Computed values

compound	system	functional	remark	result
NbN(100) from a bare start, with 10.3 N per nm² substituted, each by 3 F	in-plane supercell area: 0.78 nm2	r²SCAN+rVV10	a rebuilt layer, which a real surface needn't reach; from a provisional projection; the slab may be too thin	mean ICOHP of the intact back bonds to N before the modification (surface Nb bonded to 1 F of the added atoms) -3.44 eV; mean ICOHP of the intact back bonds to N after the modification (surface Nb bonded to 1 F of the added atoms) -3.68 eV
GaN(10-10) whose top Ga and N atoms carry one NH2 and one H respectively, after Cl has displaced 1.0 NH2 per nm²	in-plane supercell area: 0.99 nm2	r²SCAN+rVV10	from a provisional projection	mean ICOHP of the intact back bonds to N before the modification (surface Ga bonded to 1 Cl of the added atoms) -5.46 eV; mean ICOHP of the intact back bonds to N after the modification (surface Ga bonded to 1 Cl of the added atoms) -5.74 eV